4H-SiC (space group P63mc), B on Si's site next to vanadium (V, which isn't a vacancy) on Si's site, 4H polytype, charge -1, spin 1/2, on the hexagonal site of Si and the quasi-cubic site of Si, about C1 symmetry, nucleus: V with 4 C at 1.95 to 2.02 Å, part of the defect and with the most spin; DD-PBE0 on HSE06 geometries (remark: transition-metal guests' couplings missed their lab check; the orbital term is left out, and may be large); isotropic ⁵¹V hyperfine coupling constant -60.6 MHz; ⁵¹V anisotropic hyperfine coupling constant b (A∥ = A_iso + 2b) -80.4 MHz
GaAs, vanadium-on-gallium substitution, charge -1, spin 3/2, about C3v symmetry, nucleus: V with 4 As at 2.50 to 2.51 Å, part of the defect and with the most spin; DFT-HSE06 (remark: transition-metal guests' couplings missed their lab check; the orbital term is left out, and may be large); isotropic ⁵¹V hyperfine coupling constant -54.5 MHz; ⁵¹V anisotropic hyperfine coupling constant b (A∥ = A_iso + 2b) 11.4 MHz